Simulation summary

Formula; System; Method; Remark; Result
amorphous oxide with a metal composition of In:Ga:Zn = 2:1:1; "O atom (neighbours Ga at 1.84 Å (which has 4 O), Zn at 1.92 Å (4 O), In at 2.17 Å (6 O), In at 2.59 Å (5 O); 2.63 Å from the defect) at an O vacancy (charge 0; the missing O was bonded to 2 In and 1 Ga; nearest metals In at 1.6 Å, In at 1.8 Å, In at 2.7 Å, Ga at 2.8 Å and Ga at 3.4 Å)"; HSE06 ΔSCF on r2SCAN geometries; "not checked against measurements; a learned potential made the glass"; ΔBE(O 1s) relative to the O mean in the defect-free film 0.46 eV
4H-SiC; substitutional Ni on the Si site, 4H polytype, charge -1, spin 3/2, on the hexagonal site of Si, about C3v symmetry, nucleus: Si with 4 C at 1.88 to 1.89 Å, 6.17 Å from the atom with the most spin, mean of 3 alike; HSE06; the isotropic part lacks core polarization; "smallest-magnitude principal value of the ²⁹Si hyperfine tensor -1.22 MHz; middle principal silicon-29 HFC value by magnitude -1.24 MHz; largest-magnitude principal value of the ²⁹Si hyperfine tensor -1.61 MHz"
CH3 adsorbed on Al-terminated RuAl(100) precovered with 5.6 CH3 per nm²; surface cell area 1.07 nm²; rev-vdW-DF2; the layer rearranges into a higher form than its reference, and a lower one may exist; "net atoms-in-molecules (AIM) charge of the adsorbate -0.74 e; change in work function due to adsorption 0.15 eV; highest harmonic vibrational frequency of the adsorbate 2985 cm^-1"
free pair of neutral hydrogen and sodium atoms; head-on impact, CM-frame energies, lowest electronic state obtained; scalar-relativistic MP2; not checked against measurements; internuclear separation at closest approach for E = 1000 eV 0.0944 Å
the reaction SiI2N(C(CH3)(NCH(CH3)2))(CH(CH3)2)* → iPr-amd* + SiI2* on Si-terminated CoSi2(111); iPr-amd: N,N'-diisopropylacetamidinate; harmonic transition-state theory on rev-vdW-DF2; this method missed its lab check on barriers; "log10 of the forward rate constant in s⁻¹ at 200 °C 4.2; log10 of the forward rate constant in s⁻¹ at 300 °C 5.7; log10 of the forward rate constant in s⁻¹ at 400 °C 6.8; 300 °C reverse rate constant per site at unit coverages, log10(k/s⁻¹) 3.7"
surface decomposition of SiBrI3* to SiI3* + Br* on the Si termination of TaSi2(10-12); -; RPBE//rev-vdW-DF2; not checked against measurements; reaction energy at infinite separation of the adsorbed species -1.19 eV
OH-terminated amorphous SiO2 (4.1 OH nm⁻²); "reaction [C4H12NSi]* + Mo(PhEt)2 → [C4H12NSi]Mo(PhEt)* + PhEt (Mo(PhEt)2 = bis(ethylbenzene)molybdenum) at a full inhibitor layer of bis(dimethylamino)dimethylsilane (bound by SiMe2(NMe2)2 + H* → SiC4H12N* + C2H7N; 2.1 per nm²), 1.45 nm² supercell"; ωB97M-V//r2SCAN+rVV10; "not checked against measurements; one patch of a glass that a learned potential made; the slab has a lower form"; reaction energy to the fully separated products, referenced to the separated reactants 1.58 eV
MnH(CO) → MnH + CO (gas phase); -; PBE0-D3(BJ)//ωB97X-D3(BJ); "not checked against measurements; a ground state's spin is unsure"; bond cleavage energy at 0 K 0.87 eV
amorphous In-Zn-O with In:Zn = 5:1; "H atom (neighbours In at 1.87 Å (which has 4 O), In at 2.11 Å (5 O), In at 2.19 Å (5 O); nearest O at 2.54 and 2.57 Å) at an O vacancy holding two H (charge +1; as two H on metals; the missing O was bonded to 3 In; nearest metals In at 2.1 Å, In at 2.1 Å, In at 2.2 Å, Zn at 3.3 Å and Zn at 3.4 Å)"; r2SCAN; "a learned potential made the glass; the structure isn't a minimum in HSE06; this form is never the stable one in HSE06"; "¹H isotropic hyperfine parameter a 7.3 MHz; smallest-magnitude principal value of the ¹H hyperfine tensor 5.0 MHz; A_mid(¹H) (hyperfine principal value of intermediate magnitude) 6.0 MHz; A_max(¹H) (hyperfine principal value of largest magnitude) 10.7 MHz"
a 6-atom Pd cluster on bare tetragonal W2N(001), of the β-Mo2N type; lowest heaped or upright form; PBEsol; the surface is metastable, as it has a lower form; "minimum Pd–Pd distance within the cluster 2.53 Å; distance to the nearest surface N atom 2.13 Å; cluster net charge from Bader analysis -1.85 e; ms of the cluster (Hirshfeld, net) 0.0 μ_B; metal–support adhesion energy of the whole cluster, with the free cluster held in its adsorbed shape (positive if bound) 16.44 eV"
CH2CH* dissociation to CH2C* and H* on C54-phase TiSi2(131) with mixed Si/Ti termination (indexed with a < b < c); -; harmonic transition-state theory on optB88-vdW//rev-vdW-DF2; the same calculation in rev-vdW-DF2 missed its lab check on barriers; "log10 of the forward rate constant in s⁻¹ at 200 °C 6.0; log10 of the forward rate constant in s⁻¹ at 300 °C 7.3; log10 of the forward rate constant in s⁻¹ at 400 °C 8.2; 300 °C reverse rate constant per site at unit coverages, log10(k/s⁻¹) 8.5"
amorphous oxide with a metal composition of In:Ga:Zn = 1:3:2; "Zn atom (bonded to 4 O; 2.58 Å from the defect) at interstitial H (charge -1; as a hydroxyl; nearest metals Zn at 2.6 Å, In at 2.6 Å, In at 2.7 Å, Ga at 3.0 Å and Ga at 3.1 Å)"; r2SCAN; "such values missed their lab check; a learned potential made the glass; metals trap two of the electrons, and in HSE06 such forms are almost never as stable as charge +1"; "C_Q(⁶⁷Zn) -27.2 MHz; electric field gradient asymmetry parameter 0.79"